{"compound": "Y6N5F", "system": "(010) film, about 10 Å thick ({110} on the underlying cubic axes)", "method": "mBEEF", "work function [eV]": 3.0}
{"compound": "Al6P3As2Sb", "space_group": "Cm", "system": "neutral As-on-P antisite (site 1 of 3), 36-atom cell, from the pure elements", "method": "HSE06", "remark": "doubtful: it includes the strain energy of another functional's geometry", "defect formation energy [eV]": 0.1}
{"compound": "scandium oxyiodide (ScOI)", "system": "S atom occupying an O lattice site (S_O) (site 2 of 2) in a sheet, 1 in 8", "method": "PBEsol", "remark": "doubtful", "ionization energy [eV]": 5.9}
{"compound": "NiTl2OsO6", "space_group": "Fm-3m", "system": "In substituting for Ni, 1 in 4", "method": "PBEsol", "remark": "not the ground state; doubtful: the moment doesn't fit the electron count, so bands are partly filled on this k-mesh", "net magnetic moment of the simulation cell (spin only) [Bohr magnetons]": 6.476, "largest atomic spin magnetic moment [Bohr magnetons]": 1.601}
{"compound": "Hg2OCl", "space_group": "P-1, triclinic", "system": "In atom occupying a Hg lattice site (In_Hg) (2-fold site), 1 in 16", "method": "PET-MAD-S 1.6 (machine-learned potential)", "substitution energy [eV]": -2.0}
{"compound": "FeTaGe", "space_group": "P-62m, hexagonal", "method": "HSE06", "density of electronic states g(E) within roughly 0.2 eV on either side of the Fermi level [states/eV per atom]": 0.452}
{"compound": "CdLiPSe4", "space_group": "I-4, tetragonal", "system": "neutral P vacancy (V_P), 35-atom cell, from the pure elements", "method": "PBEsol", "defect formation energy [eV]": 2.4}
{"compound": "(11-20)-oriented PtCaP surface", "space_group": "P63/mmc, hexagonal", "system": "6.0 Å film", "method": "PBEsol", "density of electronic states g(E) within roughly 0.2 eV on either side of the Fermi level [states/eV per atom]": 1.037}
{"compound": "(100)-oriented Ca4Sr8Ba surface", "space_group": "I4/m, tetragonal", "system": "7.4 Å film", "method": "optB88-vdW", "remark": "doubtful: it includes the strain energy of another functional's geometry", "surface energy [J m⁻²]": 0.5}
{"compound": "LaCuS2", "space_group": "P3m1", "method": "LDA", "remark": "doubtful: it includes the strain energy of another functional's geometry", "ΔE_f [eV atom⁻¹]": -1.5}
{"compound": "(10-10)-oriented CoRh5 surface", "space_group": "P-3m1, trigonal", "system": "9.2 Å film", "method": "PET-OMat-S (machine-learned potential)", "surface energy [J m⁻²]": 2.3}
{"compound": "ordered CdS0.25Se0.25Te0.5", "space_group": "I-42m, tetragonal", "system": "As atom occupying a S lattice site (As_S), 1 in 4", "method": "r2SCAN", "cell length a [Å]": 6.255, "lattice parameter c [Å]": 12.74, "average nearest-neighbor distance at the 4-coordinate dopant site [Å]": 2.595, "relative change in mean atomic volume [%]": 0.476}
{"compound": "(101)-oriented AgTaHf surface", "space_group": "P4/nmm, tetragonal", "system": "12.8 Å film", "method": "HSE06", "density of electronic states g(E) within roughly 0.2 eV on either side of the Fermi level [states/eV per atom]": 0.725}
{"compound": "Ba2CrNbO6", "space_group": "Fm-3m", "system": "neutral O vacancy, 40-atom cell", "method": "HSEsol", "remark": "not the ground state", "theoretical E_LUMO − E_HOMO [eV]": 0.253, "net magnetic moment of the simulation cell (spin only) [Bohr magnetons]": 12, "largest atomic spin magnetic moment [Bohr magnetons]": 3.061}
{"compound": "D019 Co3Mo", "method": "PBEsol+DMFT", "largest paramagnetic-state d-shell local moment at long times [Bohr magnetons]": 0.245, "largest instantaneous d-shell moment m_inst [Bohr magnetons]": 1.765}
{"compound": "CuIrTi6", "space_group": "Pm-3, cubic", "method": "LDA", "density of electronic states g(E) within roughly 0.4 eV on either side of the Fermi level [states/eV per atom]": 1.371}